First-principles data

Calculations on B_Te in 1T-palladium ditelluride (on 1 of 18 sublattice sites) with r²SCAN yield a substitution energy of 2.85 eV.

Calculations on an isolated sheet of Pd5SnTe2 [I4/mmm] (2-layer) with r2SCAN+D3(BJ) yield an energy of cleavage of 0.68 J/m².

Calculations on MgCdTaPd9 [I4/mmm] with r2SCAN+D3(BJ)-ATM yield an average DOS within approximately ±0.4 eV of the Fermi level of 0.646 states/eV per atom.

Calculations on a neutral Ga vacancy in ScGa2AlN4 [P-4m2] (32-atom cell) with r²SCAN (remark: doubtful: the cell, or its vacuum, may be too small for this result) yield a net spin magnetic moment per cell of 0.999 μ_B and a highest spin magnetic moment among all atomic sites of 0.349 μ_B.